Computed values

When SrNiPt3S5O3 in Cm is calculated with r2SCAN meta-GGA, the mean first-shell distance at the Sr site is 2.376 angstrom.